Crystal; Symmetry; Theory; Result
CaY5Sb6; C2/m; r2SCAN+rVV10; formation energy -1.33 eV/atom
K2CdI2F2; I4/mmm; r2SCAN shifted to the HSE06 gap+SOC; "refractive index at long wavelengths 1.81; electronic permittivity 3.28; refractive index at 589 nm 1.86; birefringence at long wavelengths 0.156; birefringence at 589 nm 0.187; Abbe number 25"